First-principles data

monoclinic ZrO2 (space group P21/c), Ta on Zr's site, charge 0, spin 1/2, about C1 symmetry, nucleus: O with 1 Ta at 2.05 Å and 2 Zr at 2.05 to 2.17 Å, 2.05 Å from the atom with the most spin by DFT-HSE06 → ¹⁷O Fermi contact term 3.69 MHz, ¹⁷O dipolar hyperfine coupling T (A∥ = a_iso + 2T) -2.59 MHz, ¹⁷O nuclear quadrupole coupling e²Qq/h -1.38 MHz, electric field gradient asymmetry parameter 0.75, net spin within the atom's Voronoi cell 0.030 electrons, s-orbital spin population in the atom's PAW sphere -0.001 electrons
monoclinic hafnium oxide, Zr-N pair (Zr_{Hf}–Nᵢ), charge +2, spin 1/2, about C1 symmetry, nucleus: O with 1 N at 1.36 Å and 3 Hf at 2.24 to 2.43 Å, 1.36 Å from the atom with the most spin by PBEsol on HSE06 geometries → ¹⁷O Fermi contact term -6.50 MHz, ¹⁷O dipolar hyperfine coupling T (A∥ = a_iso + 2T) -22.1 MHz, ¹⁷O nuclear quadrupole coupling e²Qq/h -11.0 MHz, net spin within the atom's Voronoi cell 0.124 electrons
hexagonal lanthanum oxide, Ge-Si pair (Ge_{La}–Si_{La}), charge +1, spin 1/2, about C1 symmetry, nucleus: O with 1 Si at 1.67 Å and 2 La at 2.42 to 2.43 Å, 2.77 Å from the atom with the most spin by DD-PBE0 on HSE06 geometries (remark: this charge is never the stable one) → ¹⁷O Fermi contact term -37.7 MHz, ¹⁷O dipolar hyperfine coupling T (A∥ = a_iso + 2T) -6.18 MHz, ¹⁷O nuclear quadrupole coupling e²Qq/h -2.21 MHz, net spin within the atom's Voronoi cell 0.050 electrons
β-gallium oxide, In-vacancy pair (In_{Ga}–V_{O}), charge +1, spin 1/2, on the Ga site with 4 O at a mean 1.84 Å and the O site with 3 Ga at a mean 1.91 Å, about Cs symmetry, nucleus: O with 3 Ga at 1.84 to 1.97 Å, 3.05 Å from the atom with the most spin, mean of 2 alike by r²SCAN on HSE06 geometries (remark: this charge is never the stable one; in a test radical the isotropic part was over 25% off the all-electron value) → ¹⁷O Fermi contact term -18.2 MHz, ¹⁷O dipolar hyperfine coupling T (A∥ = a_iso + 2T) -3.92 MHz
alpha-alumina, Ga-O pair (Ga_{Al}–Oᵢ), charge -1, spin 1/2, about C1 symmetry, nucleus: O with 3 Al at 1.85 to 1.98 Å and 1 O at 1.86 Å, part of the defect and with the most spin by DFT-HSE06 (remark: this charge is never the stable one) → ¹⁷O Fermi contact term -59.0 MHz, ¹⁷O dipolar hyperfine coupling T (A∥ = a_iso + 2T) -86.7 MHz, ¹⁷O nuclear quadrupole coupling e²Qq/h -6.03 MHz, electric field gradient asymmetry parameter 0.53, net spin within the atom's Voronoi cell 0.485 electrons, s-orbital spin population in the atom's PAW sphere 0.010 electrons
ordered Hf₀.₅Zr₀.₅O₂ (space group No. 7), Si-W pair (Si_{Hf}–W_{Hf}), polar orthorhombic phase, Hf and Zr in alternate (001) planes, charge 0, spin 1, about C1 symmetry, nucleus: O with 1 W at 1.97 Å and 2 Zr at 2.01 to 2.11 Å, 1.97 Å from the atom with the most spin by PBEsol on HSE06 geometries → ¹⁷O Fermi contact term 2.59 MHz, ¹⁷O dipolar hyperfine coupling T (A∥ = a_iso + 2T) -2.47 MHz, ¹⁷O nuclear quadrupole coupling e²Qq/h -2.27 MHz, net spin within the atom's Voronoi cell 0.073 electrons
MgO (space group Fm-3m), F on O's site next to a vacancy of Mg, charge +1, spin 1, about Cs symmetry, nucleus: O with 5 Mg at 2.04 to 2.08 Å, 3.04 Å from the atom with the most spin, mean of 2 alike by PBEsol on HSE06 geometries (remark: HSE06, which gave the structure, may spread the hole too far) → ¹⁷O Fermi contact term -3.62 MHz, ¹⁷O dipolar hyperfine coupling T (A∥ = a_iso + 2T) -9.24 MHz, ¹⁷O nuclear quadrupole coupling e²Qq/h -1.49 MHz, net spin within the atom's Voronoi cell 0.148 electrons
C-type yttrium oxide, Si-vacancy pair (Si_{Y}–V_{O}), charge +2, spin 1/2, on the Y site with 6 O at a mean 2.28 Å, about C1 symmetry, nucleus: O with 4 Y at 2.19 to 2.34 Å, 2.19 Å from the atom with the most spin by r²SCAN on HSE06 geometries (remark: in a test radical the isotropic part was over 25% off the all-electron value) → ¹⁷O Fermi contact term -22.2 MHz, ¹⁷O dipolar hyperfine coupling T (A∥ = a_iso + 2T) -5.11 MHz
quartz-type germanium dioxide, S atom occupying an O lattice site (S_{O}), charge +1, spin 1/2, about C1 symmetry, nucleus: O with 2 Ge at 1.75 to 1.76 Å, 2.94 Å from the atom with the most spin by PBEsol on HSE06 geometries (remark: a lower, rearranged state exists) → ¹⁷O Fermi contact term -21.6 MHz, ¹⁷O dipolar hyperfine coupling T (A∥ = a_iso + 2T) -8.54 MHz, ¹⁷O nuclear quadrupole coupling e²Qq/h -6.85 MHz, net spin within the atom's Voronoi cell 0.058 electrons
B4 zinc oxide, Ni atom occupying a Zn lattice site (Ni_{Zn}), charge 0, spin 1, about Cs symmetry, nucleus: O with 1 Ni at 1.97 Å and 3 Zn at 1.97 to 1.98 Å, 1.97 Å from the atom with the most spin by PBEsol on HSE06 geometries → ¹⁷O Fermi contact term -11.6 MHz, ¹⁷O dipolar hyperfine coupling T (A∥ = a_iso + 2T) -9.00 MHz, ¹⁷O nuclear quadrupole coupling e²Qq/h -1.43 MHz, net spin within the atom's Voronoi cell 0.135 electrons
rutile (titanium dioxide), Ru atom occupying a Ti lattice site (Ru_{Ti}), charge +2, spin 1, about C2 symmetry, nucleus: O with 1 Ru at 1.84 Å and 2 Ti at 2.12 to 2.13 Å, 1.84 Å from the atom with the most spin, mean of 2 alike by DFT-HSE06 → ¹⁷O Fermi contact term -0.34 MHz, ¹⁷O dipolar hyperfine coupling T (A∥ = a_iso + 2T) -10.8 MHz, ¹⁷O nuclear quadrupole coupling e²Qq/h -3.08 MHz, electric field gradient asymmetry parameter 0.49, net spin within the atom's Voronoi cell 0.037 electrons, atomic p spin population ρp (PAW sphere) 0.021 electrons
tetragonal strontium titanate (space group No. 140), Rh atom occupying a Ti lattice site (Rh_{Ti}), charge 0, spin 1/2, about C1 symmetry, nucleus: O with 1 Rh at 1.94 Å, 1 Ti at 2.01 Å and 2 Sr at 2.64 to 2.66 Å, 1.94 Å from the atom with the most spin by r²SCAN on HSE06 geometries (remark: some of the distortion may be the host's own; in a test radical the isotropic part was over 25% off the all-electron value) → ¹⁷O Fermi contact term -11.4 MHz, ¹⁷O dipolar hyperfine coupling T (A∥ = a_iso + 2T) -15.4 MHz
HfSiO4 (space group I41/amd), Sn on Hf's site, charge -1, spin 1/2, about D2d symmetry, nucleus: O with 1 Si at 1.62 Å and 2 Hf at 2.08 to 2.32 Å, 4.59 Å from the atom with the most spin, mean of 4 alike by r²SCAN on HSE06 geometries (remark: this charge is never the stable one; in a test radical the isotropic part was over 25% off the all-electron value) → ¹⁷O Fermi contact term -10.7 MHz, ¹⁷O dipolar hyperfine coupling T (A∥ = a_iso + 2T) -1.39 MHz
α-quartz silica, Re atom occupying a Si lattice site (Re_{Si}), charge 0, spin 1/2, about C2 symmetry, nucleus: O with 2 Si at 1.61 to 1.62 Å, 3.47 Å from the atom with the most spin, mean of 2 alike by DD-PBE0 on HSE06 geometries → ¹⁷O Fermi contact term -0.39 MHz, ¹⁷O dipolar hyperfine coupling T (A∥ = a_iso + 2T) -0.27 MHz, ¹⁷O nuclear quadrupole coupling e²Qq/h -5.59 MHz, net spin within the atom's Voronoi cell 0.000 electrons